DFT results

C$_{6}$Br$_{6}$ (P2$_{1}$/c, no. 14), (100) biaxial strain, ε = +0.75% by HSE06+D3 → electron effective mass 0.61 mₑ
Tl2LiMnH6 (P-3m1) by r²SCAN → calculated energy band gap 0.22 eV
SiSb (R3m, no. 160) by mBEEF → calculated minimum vertical band gap 1.380 eV
TaCo5 (P-62m), on the lattice of TaCu5 by GGA-PBEsol → net magnetization 0.81 Bohr magnetons per atom
Nb$_{3}$GaN (Cmcm, no. 63) by PET-MAD-S 1.6 (machine-learned potential) → compression modulus 193 GPa
tin(II) selenide (I4/m, no. 87), 3 GPa by HSE → calculated energy band gap 0.70 eV [measured: SnSe (orthorhombic, Pnma) at ambient pressure: band gap = 0.9 eV]
In4GaSb5 (R-3m) by MACE-MPA-0 (machine-learned potential) → mean atomic volume 27.7 Å3/atom
Al$_{7}$PAs$_{4}$Sb$_{2}$ (R3m, no. 160) by GGA-PBEsol → calculated minimum vertical band gap 0.528 eV